First-principles data

With ωB97X-D3(BJ), we obtain for gaseous SiFClI2⁻ (doublet, anion of: chlorofluorodiiodosilane) a I-Si-I angle of 150 degrees.

Calculations on gaseous SiHBrI2 (name: bromodiiodosilane) with ωB97X-D3(BJ) yield a I-Si-I angle of 110 degrees.